DFT results

At the PBEsol level, a v(Zr)⁰ center in Zr₂InGa₂ [No. 127] (30 atoms/cell) shows a density of states within about 0.4 eV of the Fermi energy of 0.446 states/eV per atom.
At the HSE06 level, Re substituting for W (site 2 of 3) in TiW7 [P-4m2] (1 in 28) shows a density of states within about 0.4 eV of the Fermi energy of 0.500 states/eV per atom.
At the HSE06 level, Ba substituting for Y in LaYP2 [P4/mmm] (1 in 8) shows a density of states within about 0.4 eV of the Fermi energy of 0.264 states/eV per atom.
According to PBEsol, a neutral C interstitial in HfTiC2 [P4/nmm] (32-atom cell) has a density of states within about 0.4 eV of the Fermi energy of 0.195 states/eV per atom.
At the LDA level, a neutral Ti vacancy in TiNi9Sb2 [P4/mmm] (48-atom cell) (remark: doubtful: the average over energy may be far from the value at the Fermi level itself, and can even change the other way) shows a density of states within about 0.4 eV of the Fermi energy of 0.729 states/eV per atom.
At the HSE06 level, a v(S)⁰ center (next to 3 Sc and 3 Zr) in Sc₂ZrS₃ [No. 194] (36 atoms/cell) shows a density of states within about 0.4 eV of the Fermi energy of 0.376 states/eV per atom.
According to TM, a neutral Cu interstitial in Co2AgCu2Al5 [Cm] (30-atom cell) (remark: doubtful: the average over energy may be far from the value at the Fermi level itself, and can even change the other way) has a density of states within about 0.4 eV of the Fermi energy of 0.393 states/eV per atom.
At the r2SCAN level, a Cl(Se) center in ordered LaTe₀.₅Se₀.₂₅S₀.₂₅ [No. 10] (1 of 4 replaced) (remark: doubtful: the average over energy may be far from the value at the Fermi level itself, and can even change the other way) shows a density of states within about 0.4 eV of the Fermi energy of 0.543 states/eV per atom.
At the BEEF-vdW level, Sr substituting for Mg in Ca2MgRuO6 [C2/m] (1 in 4) shows a density of states within about 0.4 eV of the Fermi energy of 0.340 states/eV per atom, a spin polarization around the Fermi energy of 80.74 %, a total magnetization of the cell of 8 μB and a maximum local spin moment of 1.361 μB.
At the PBEsol level, Fe substituting for Al (next to 6 Al and 8 Ru) in Ru2Al3 [I4/mmm] (1 in 15) shows a density of states within about 0.4 eV of the Fermi energy of 0.342 states/eV per atom, a spin polarization around the Fermi energy of 0.21 %, a total magnetization of the cell of 2.617 μB and a maximum local spin moment of 2.619 μB.
At the HSE06 level, Be₂Hf [No. 65] shows a density of states within about 0.4 eV of the Fermi energy of 0.430 states/eV per atom.
According to r²SCAN+SOC, a Sb(Ge) center in Y₃Al₄Ge₂ [No. 157] (1 of 6 replaced) has a density of states within about 0.4 eV of the Fermi energy of 0.394 states/eV per atom.